## (101) surface of α-cristobalite SiO2 with a single-silanol density of 4.9 nm⁻², O atom (in C4H11O3Si; bonded to H and Si; accepting an H bond from O) of the adsorbed product of the step O-Si(OEt)3* + H2O → O-Si(OH)(OEt)2* + EtOH (earlier: Si(OEt)4 binds at O-H and loses OEt as EtOH), surface concentration Γ = 0.61 nm⁻²
PBEsol ΔSCF on r²SCAN+rVV10 geometries results
remark: its lab check passed, but had no case like this; the product may have lower forms
oxygen 1s ionisation energy referred to the adsorbate-free surface's vacuum level after calibration against a single measured line: 538.82 eV
binding energy offset of the oxygen 1s photoemission peak from the substrate's own peak: 0.88 eV

## bare α-Al2O3(0001), surface O atom (bonded to 5 Al; 4.4 Å below the adsorbate-free surface's top heavy atom; one of 3 alike) beside reacted SiH2I2 (split into SiH (on O), H (on Al) and 2 × I (on Al)), coverage 0.73 per nm²
r²SCAN ΔSCF on r²SCAN+rVV10 geometries results
remark: its lab check passed, but had no case like this; other products may be lower
oxygen 1s ionisation energy referred to the adsorbate-free surface's vacuum level after calibration against a single measured line: 536.09 eV
binding energy offset of the oxygen 1s photoemission peak from the substrate's own peak: 0.76 eV
initial-state component of the O 1s binding energy shift with respect to the substrate line: 0.94 eV
final-state term of ΔE_B(O 1s) relative to the substrate peak: -0.18 eV

## hydroxyl-covered monoclinic HfO2(-111) with OH densities of 2.3 nm⁻² (terminal) and 2.3 nm⁻² (bridging), surface O atom (bonded to 3 Hf, and to Si of the adsorbate; 1.1 Å below the adsorbate-free surface's top heavy atom) beside intact adsorbed SiH3(NiPr2), surface concentration Γ = 0.76 nm⁻²
r²SCAN ΔSCF on r²SCAN+rVV10 geometries results
remark: its lab check passed, but had no case like this
oxygen 1s ionisation energy referred to the adsorbate-free surface's vacuum level after calibration against a single measured line: 535.97 eV
binding energy offset of the oxygen 1s photoemission peak from the substrate's own peak: 0.76 eV
initial-state component of the O 1s binding energy shift with respect to the substrate line: 0.48 eV
final-state term of ΔE_B(O 1s) relative to the substrate peak: 0.28 eV